One NO molecule in densified amorphous SiO2 (at one cell's lowest site, centred 2.85 Å from the nearest atom of the undisturbed glass, closest contact N to O 2.70 Å, at rest) was studied in r²SCAN+rVV10 (remark: the glass is a bond-switching model; the search can miss sites where the gas takes an electron or reacts), where its ω_harm of the guest (highest mode, fixed host) equals 1960 cm^-1, its rigid-host harmonic frequency ω of guest mode 2 (in descending order of frequency) equals 190 cm^-1, its 3rd largest harmonic wavenumber of the guest species with the host immobilized equals 120 cm^-1, its 4th highest harmonic eigenfrequency of the guest with the glass immobilised equals 110 cm^-1, its 5th highest harmonic eigenfrequency of the guest with the glass immobilised equals 90 cm^-1 and its 6th highest harmonic eigenfrequency of the guest with the glass immobilised equals 70 cm^-1.